First-principles data

r2SCAN run on 211 MAX phase AlV₂C, +0.75% biaxial strain in the (10-10) plane finished: density of electronic states g(E) within roughly 0.2 eV on either side of the Fermi level = 0.551 states/eV per atom, elastic strain energy = 1.649 meV atom⁻¹, average in-plane stress (σxx + σyy)/2 (tensile > 0) = 2.910 GPa
MACE-MPA-0 (machine-learned potential) run on trigonal Al₄In₂N₅Sb (P3m1, no. 156) finished: elastic stiffness coefficient c11 = 187.9 GPa, elastic stiffness coefficient c12 = 75.61 GPa, elastic stiffness coefficient c13 = 11.61 GPa, elastic stiffness coefficient c33 = 104.5 GPa, elastic stiffness coefficient c44 = -3.69 GPa
GW (G0W0 from r²SCAN) run on tetragonal Mg₃BN₃ (P4/mmm, no. 123) finished: calculated VBM–CBM gap = 1.74 eV
r2SCAN run on monoclinic Sn₂MoHfS₈ (C2/m, no. 12), +1.6% biaxial strain in the (001) plane finished: volume = 23.6 Å³ per atom
M08-SO run on triclinic C₂₈H₂₆Sn₂ (P1̄, no. 2) finished: calculated direct band gap = 3.741 eV
MACE-MPA-0 (machine-learned potential) run on monoclinic IrCaSr₂Se₆ (P2₁/c, no. 14) finished: lowest Γ-point phonon frequency excluding acoustic modes (imaginary reported as negative) = -42.68 cm^-1
BEEF-vdW run on tetragonal NaClF (I4/mmm, no. 139) (remark: doubtful: the cell is unstable against strain in DFT) finished: elastic stiffness coefficient c11 = 63.91 GPa, elastic stiffness coefficient c12 = 5.80 GPa, elastic stiffness coefficient c13 = 7.05 GPa, elastic stiffness coefficient c33 = 45.45 GPa, elastic stiffness coefficient c44 = -2.13 GPa
MACE-MPA-0 (machine-learned potential) run on RuFe2AlC (P4/mmm) (remark: without LO-TO splitting) finished: ω_max(Γ) = 519 cm^-1
r²SCAN0 run on In2Al4As5Sb (P3m1) finished: calculated VBM–CBM gap = 2.10 eV
HSE06 run on trigonal Sn₂FeBa₃O₉ (P3̄m1, no. 164), +0.8% uniaxial strain along [11-20] finished: calculated VBM–CBM gap = 0.00 eV
PBEsol run on NbCo3Si2 (P4/mmm), on the lattice of NbCo3Al2 finished: calculated VBM–CBM gap = 0.00 eV
MN12-SX run on trigonal GeSb₄STe₆ (P3̄m1, no. 164) (remark: doubtful) finished: calculated VBM–CBM gap = 0.47 eV
CHGNet 0.3.0+D3(BJ) (machine-learned potential) run on rhombohedral ordered In₀.₆₂₅Ga₀.₃₇₅As₀.₆₂₅Sb₀.₃₇₅ (R3m, no. 160), +2.4% biaxial strain in the (0001) plane (remark: doubtful: it relaxed to a cell whose proportions differ from the given one's by over 8%) finished: elastic strain energy = 1.870 meV atom⁻¹, average in-plane stress (σxx + σyy)/2 (tensile > 0) = 0.435 GPa
PBEsol+D3(BJ) run on tetragonal ordered Ga₀.₂Al₀.₈N (I4̄, no. 82), +2% uniaxial strain along [110] finished: elastic strain energy = 3.161 meV atom⁻¹, stress along the uniaxial loading direction (positive for tension) = 4.861 GPa
r2SCAN run on monoclinic CdAg₂GeO₃Se (Cm, no. 8) finished: bulk elastic modulus = 67 GPa
r²SCAN0 run on LaAlSe2 (Cm), at 6 GPa (remark: doubtful) finished: calculated VBM–CBM gap = 1.51 eV